Simulation summary

Formula & Functional & Specific interface energy γ$_{i}$ [J/m²] \\
\hline
Nb$_{6}$C$_{5}$ deposited on GaN(10-10) & r²SCAN & 1.46 \\
Ti3Rh5 on Si(111) & r²SCAN & -0.21 \\
Pd deposited on GaSb(100) & r²SCAN & -1.85 \\
Ba deposited on c-BN(001) & r²SCAN & 3.18 \\
VRh on 6H-SiC(000-1) & r²SCAN & 0.74 \\
HfIr$_{3}$ deposited on 4H-SiC(0001) & r²SCAN & 1.29 \\
CoSi deposited on 4H-SiC(0001) & r²SCAN & 2.09 \\
NiAs deposited on SiGe(110) & r²SCAN & 0.71 \\
HfRh deposited on ZnO(000-1) & r²SCAN & -3.25 \\
TiNi$_{3}$ deposited on InAs(100) & r²SCAN & 1.16 \\
ZrZn deposited on H-terminated diamond(100) & r²SCAN & 1.62 \\
Ni$_{3}$Ge deposited on InP(100) & r²SCAN & 0.68 \\
PtAl$_{2}$ deposited on AlGaN$_{2}$(000-1) & r²SCAN & 1.06 \\
Hf2Pd on diamond(110) & r²SCAN & 2.58 \\
Hf5Ge3 on ZnO(000-1) & r²SCAN & -3.80 \\
ZrPt$_{3}$ deposited on 4H-SiC(000-1) & r²SCAN & 1.27 \\